Computed values

We ran rev-vdW-DF2 on r²SCAN+rVV10 geometries on the reaction Si-O + CH3OH → Si-OCH3 + H-O of one molecule with one Si-O bond in amorphous SiO$_2$ (OH/Si = 1/6, modeled as Si$_{36}$O$_{75}$H$_6$) (minimum over the sampled bonds of this type) (remark: barely checked against measurements; the glass is a bond-switching model; probably about 0.2 eV too low, to judge by coupled cluster on molecules) and found that its E$_{TS}$ (vs. free gas + empty glass) is 0.21 eV. We ran PBE0-D3(BJ) on r²SCAN+rVV10 geometries on the reaction Si-O + CH3OH → Si-OCH3 + H-O of one molecule with one Si-O bond in HfSiO$_4$ glass (one reaction site chosen for a low transition state: 1.62 Å bond, attacked Si 4-fold coordinated by O, leaving O linked to 1 Si and 2 Hf, making angles of 93° and 171° with the bond) (remark: barely checked against measurements; a learned potential made the glass; other bonds change too; probably about 0.2 eV too low, to judge by coupled cluster on molecules; the search is unsure in glasses with a metal; the highest of 2 saddles; the attacked bond doesn't fully break; a higher saddle may lie on the way) and found that its E$_{TS}$ (vs. free gas + empty glass) is 0.64 eV. We ran r²SCAN+rVV10 on the reaction Si-O + H2S → Si-SH + H-O of one molecule with one Si-O bond in BPSG with an atomic ratio B:P:Si = 3:2:14 (modeled as Si$_{28}$B$_6$P$_4$O$_{75}$) (one typical bond, r = 1.61 Å, θ(Si–O–Si) = 150°, nearest neighbors of attacked Si: 4 O, of leaving O: 2 Si) (remark: barely checked against measurements; the glass is a bond-switching model; probably about 0.2 eV too low, to judge by coupled cluster on molecules) and found that its E$_{TS}$ (vs. free gas + empty glass) is 2.19 eV and its reaction barrier measured from the molecule's most stable state beside the bond is 2.54 eV. When the reaction Si-CH3 + H2S → Si-SH + CH4 of one molecule with one Si-CH3 bond in amorphous organosilicate dielectric (SiCOH) containing one -CH3 group per silicon atom (simulated as Si$_{22}$C$_{22}$O$_{33}$H$_{66}$) (a single 1.85 Å bond, picked for its low TS energy, between the attacked Si (bound to 2 O, 2 C) and the leaving C (bound to 3 H, 1 Si, angles to the bond 111°, 111°, 113°)) is calculated with rev-vdW-DF2 on r²SCAN+rVV10 geometries (remark: barely checked against measurements; the glass is a bond-switching model; probably about 0.2 eV too low, to judge by coupled cluster on molecules), the E$_{TS}$ (vs. free gas + empty glass) is 1.78 eV and the reaction barrier measured from the molecule's most stable state beside the bond is 2.12 eV. When the ligand transfer F* + AlCl(CH3)2 → CH3* + AlFCl(CH3), which hands CH3 to a top Ga atom (originally bonded to 3 N and 3 F) on GaN(0001) with 3 F per 4 outermost Ga atoms (lateral cell area of 1.40 nm²) is calculated with rev-vdW-DF2//r²SCAN+rVV10 (remark: r2SCAN+rVV10 missed its lab check on barriers; a barrierless path may exist; a bond has opened before the start, over an unknown barrier; the polar slab has an unscreened field), the transition-state energy relative to the separated reactants is -2.49 eV and the energy barrier of the back reaction from the adsorbed products is 1.44 eV. We ran r²SCAN+rVV10 on the reaction Si-C + HBr → Si-Br + H-C of one molecule with one Si-C bond in non-crystalline silicon oxycarbide containing 9 atom % C but no H (simulation cell Si$_{42}$C$_{10}$O$_{64}$) (minimum over the sampled bonds of this type) (remark: barely checked against measurements; the glass is a bond-switching model; probably about 0.2 eV too low, to judge by coupled cluster on molecules; the molecule may have easier ways to react) and found that its E$_{TS}$ (vs. free gas + empty glass) is 1.09 eV. When the reaction Si-O + HBr → Si-Br + H-O of one molecule with one Si-O bond in Hf$_2$Si$_2$O$_5$N$_2$ glass (minimum over the sampled bonds of this type) is calculated with rev-vdW-DF2 on r²SCAN+rVV10 geometries (remark: barely checked against measurements; a learned potential made the glass; probably about 0.2 eV too low, to judge by coupled cluster on molecules; the search is unsure in glasses with a metal; the molecule may have easier ways to react; the attacked bond doesn't fully break), the E$_{TS}$ (vs. free gas + empty glass) is 0.99 eV. When the reaction O-Ti(C5H5)(NMe2)2* + O3 → O-Ti(NMe2)2(C5H5O3)* (oxidant's insertion; following O-H* + TiCp(NMe2)3 → O-Ti(C5H5)(NMe2)2* + HNMe2; the grafted Ti is bonded to one O of the surface) on hydroxylated α-cristobalite SiO$_2$(101) with 4.9 single silanols per nm² (1.63 nm² slab cell) is calculated with RPBE//r²SCAN+rVV10 (remark: not checked against measurements; a higher saddle may lie on the way; one determinant describes ozone poorly), the transition-state energy relative to the separated reactants is 0.31 eV and the activation energy for the back reaction is 0.48 eV. When the reaction Si-O + CH3OH → Si-OCH3 + H-O of one molecule with one Si-O bond in amorphous organosilicate dielectric (SiCOH) with a CH$_2$ bridge fraction of 0.25 (model composition Si$_{32}$C$_{16}$O$_{48}$H$_{32}$) (one typical bond, r = 1.62 Å, θ(Si–O–Si) = 133°, nearest neighbors of attacked Si: 3 O and 1 C, of leaving O: 2 Si) is calculated with PBE0-D3(BJ) on r²SCAN+rVV10 geometries (remark: barely checked against measurements; the glass is a bond-switching model; probably about 0.2 eV too low, to judge by coupled cluster on molecules; the highest of 2 saddles), the E$_{TS}$ (vs. free gas + empty glass) is 1.98 eV and the reaction barrier measured from the molecule's most stable state beside the bond is 2.63 eV. We ran r²SCAN on r²SCAN+rVV10 geometries on the reaction Si-O + HCl → Si-Cl + H-O of one molecule with one Si-O bond in Al$_2$SiO$_5$ glass (2-bond average, typical sites) (remark: barely checked against measurements; a learned potential made the glass; probably about 0.2 eV too low, to judge by coupled cluster on molecules; the search is unsure in glasses with a metal; many such bonds gave no path; the molecule may have easier ways to react; at some sites it includes a lasting rearrangement of the glass) and found that its E$_{TS}$ (vs. free gas + empty glass) is 2.42 eV. When the reaction C=C + HBr → C(Br)-CH of one molecule with one C=C bond in a-C:H with 36 at.% H (modeled as C$_{96}$H$_{54}$) (typical C=C bond (1.32 Å) whose attacked C has 3 C neighbours and whose other C has 3 C neighbours angled at 116° and 126° to the bond) is calculated with r²SCAN+rVV10 (remark: barely checked against measurements; the glass is a bond-switching model; probably about 0.2 eV too low, to judge by coupled cluster on molecules), the E$_{TS}$ (vs. free gas + empty glass) is 1.93 eV. We ran r²SCAN+rVV10 on the reaction Si-N + H2S → Si-SH + H-N of one molecule with one Si-N bond in amorphous SiOCN with 11% H (modelled as Si40O40N18C10H14) (mean over 3 typical bonds) (remark: barely checked against measurements; the glass is a bond-switching model; probably about 0.2 eV too low, to judge by coupled cluster on molecules; at some sites the attacked bond doesn't fully break) and found that its E$_{TS}$ (vs. free gas + empty glass) is 2.13 eV and its reaction barrier measured from the molecule's most stable state beside the bond is 2.61 eV.